LiNbO2 (space group P63/mmc), +1% biaxial strain in the (11-20) plane, other dimensions held | DFT (PBEsol) | E$_{strained}$ − E$_{unstrained}$ 1.865 meV per atom | mean in-plane normal stress in the tension-positive convention 3.749 GPa
ZnBi2SnO6 (space group R3), +0.5% uniaxial strain along [11-20] | MACE-MPA-0 (machine-learned potential) | E$_{strained}$ − E$_{unstrained}$ 0.008 meV per atom | stress along the uniaxial loading direction (positive for tension) 0.079 GPa
Cd5HgS6 (space group Cm), +1.5% biaxial strain in the (001) plane, other dimensions held | PET-OMat-S+D3(BJ) (machine-learned potential) | E$_{strained}$ − E$_{unstrained}$ 4.592 meV per atom | mean in-plane normal stress in the tension-positive convention 1.877 GPa
platinum diselenide, ultrathin sheet, +0.75% biaxial strain in its plane | PBEsol+SOC | E$_{strained}$ − E$_{unstrained}$ 1.234 meV per atom | mean in-plane 2D stress (positive = tensile) 0.731 N/m
rhombohedral Ba$_{2}$LaSbO$_{6}$ (space group R-3), +2% biaxial strain in the (0001) plane | DFT (PBE) | E$_{strained}$ − E$_{unstrained}$ 7.935 meV per atom | mean in-plane normal stress in the tension-positive convention 3.810 GPa
orthorhombic silver palladium oxide (Ag$_{2}$PdO$_{2}$) (space group Immm), +0.75% shear strain between [010] and [001] | DFT (PBEsol) | E$_{strained}$ − E$_{unstrained}$ -0.019 meV per atom | shear stress component -0.010 GPa
ScMnNi2P2 (space group Pmn21), +1% biaxial strain in the (001) plane | SevenNet-0 (machine-learned potential) | E$_{strained}$ − E$_{unstrained}$ 1.343 meV per atom | mean in-plane normal stress in the tension-positive convention 1.663 GPa
orthorhombic In$_{4}$P$_{3}$Sb (space group Amm2), -1.2% uniaxial strain along [010] | DFT (PBE) | E$_{strained}$ − E$_{unstrained}$ 0.969 meV per atom | stress along the uniaxial loading direction (positive for tension) -0.891 GPa
rhombohedral chromium(III) sulfide (space group R-3), +1.6% uniaxial strain along [0001] | CHGNet 0.3.0 (machine-learned potential) | E$_{strained}$ − E$_{unstrained}$ 0.654 meV per atom | stress along the uniaxial loading direction (positive for tension) 0.802 GPa
trigonal Ge$_{2}$SbGaTe$_{5}$ (space group P3m1), +1.6% biaxial strain in the (0001) plane | rev-vdW-DF2 | E$_{strained}$ − E$_{unstrained}$ 2.729 meV per atom | mean in-plane normal stress in the tension-positive convention 0.986 GPa
Ta2NbN3 (space group P-62m), +1.5% shear strain between [1-100] and [11-20] | PET-MAD-S 1.6 (machine-learned potential) | E$_{strained}$ − E$_{unstrained}$ 1.235 meV per atom | shear stress component 2.287 GPa
tetragonal perovskite barium titanate, -0.75% biaxial strain in the (001) plane | DFT (PBEsol) | E$_{strained}$ − E$_{unstrained}$ 1.567 meV per atom | mean in-plane normal stress in the tension-positive convention -2.566 GPa